First-principles data

[DFT-HSE06] CaAlBO4 (space group I-4): computed energy band gap = 7.2 eV
[r2SCAN+rVV10] ZrNbTe (space group P4/nmm): total magnetic moment per atom = 0.0 μ_B/atom
[DD-RSH-CAM with spin-orbit coupling] Na4HgAs2 (space group Immm): computed smallest vertical gap relative to the band gap Eg, both from DD-RSH-CAM = 0.37 eV
[DFT-r2SCAN] Cu5O2(SeO3)2Cl2 (space group P-1): heat of formation = -0.8 eV/atom